{"formula": "monoclinic RuY₂O₆", "sg": "P2₁/c", "case": "at 300 K", "xc": "r²SCAN", "lattice thermal conductivity [W/(m K)]": 3.2, "isotopically pure lattice thermal conductivity [W/(m K)]": 3.2, "lattice thermal conductivity in 100 nm grains [W/(m K)]": 2.3, "lattice thermal diffusivity [mm²/s]": 1.3, "isochoric heat capacity [MJ/(m³ K)]": 2.52, "heat capacity weighted anharmonic linewidth percent of frequency": 3.2}
{"formula": "La4Zr3O12", "sg": "P-1", "case": "at 300 K", "xc": "r²SCAN", "lattice thermal conductivity [W/(m K)]": 4.5, "isotopically pure lattice thermal conductivity [W/(m K)]": 4.5, "lattice thermal conductivity in 100 nm grains [W/(m K)]": 3.1, "lattice thermal diffusivity [mm²/s]": 2.0, "isochoric heat capacity [MJ/(m³ K)]": 2.26, "heat capacity weighted anharmonic linewidth percent of frequency": 2.6}
{"formula": "Sr3Fe2(SeO3)6", "sg": "R-3c", "case": "at 300 K", "xc": "r2SCAN+U", "lattice thermal conductivity (a) [W/(m K)]": 2.3, "lattice thermal conductivity (b) [W/(m K)]": 2.3, "lattice thermal conductivity (c) [W/(m K)]": 2.1}
{"formula": "monoclinic RhPtCa₂O₆", "sg": "C2/m", "case": "at 300 K", "xc": "r²SCAN", "lattice thermal conductivity (a) [W/(m K)]": 11, "lattice thermal conductivity (b) [W/(m K)]": 34, "lattice thermal conductivity (c) [W/(m K)]": 15}
{"formula": "monoclinic scandium dioxide", "sg": "C2/m", "case": "at 300 K", "xc": "r²SCAN", "lattice thermal conductivity [W/(m K)]": 24, "isotopically pure lattice thermal conductivity [W/(m K)]": 24, "lattice thermal conductivity in 100 nm grains [W/(m K)]": 17, "lattice thermal diffusivity [mm²/s]": 8.4, "isochoric heat capacity [MJ/(m³ K)]": 2.89, "heat capacity weighted anharmonic linewidth percent of frequency": 0.84}
{"formula": "monoclinic YSbSe₃", "sg": "P2₁/m", "case": "at 600 K", "xc": "r2SCAN+rVV10", "lattice thermal conductivity (a) [W/(m K)]": 1.6, "lattice thermal conductivity (b) [W/(m K)]": 2.7, "lattice thermal conductivity (c) [W/(m K)]": 0.46}
{"formula": "SmPS4", "sg": "I41/acd", "case": "at 300 K", "xc": "r²SCAN", "lattice thermal conductivity [W/(m K)]": 2.0, "isotopically pure lattice thermal conductivity [W/(m K)]": 2.0, "lattice thermal conductivity in 100 nm grains [W/(m K)]": 1.2, "lattice thermal diffusivity [mm²/s]": 1.3, "isochoric heat capacity [MJ/(m³ K)]": 1.51, "heat capacity weighted anharmonic linewidth percent of frequency": 2.7}
{"formula": "tetragonal NbSnScO₆", "sg": "P4₂nm", "case": "at 600 K", "xc": "r²SCAN", "lattice thermal conductivity [W/(m K)]": 5.8, "isotopically pure lattice thermal conductivity [W/(m K)]": 5.8, "lattice thermal conductivity in 100 nm grains [W/(m K)]": 4.5, "lattice thermal diffusivity [mm²/s]": 1.8, "isochoric heat capacity [MJ/(m³ K)]": 3.20, "heat capacity weighted anharmonic linewidth percent of frequency": 4.4}